Computed values

Compound, Symmetry, Theory, Remark, Energy of mixing from PdAg and PdAu in the R-3m structure [meV/atom]
rhombohedral Pd4AgAu3, #166, DFT-LDA, doubtful: it includes the strain energy of another functional's geometry, -11.02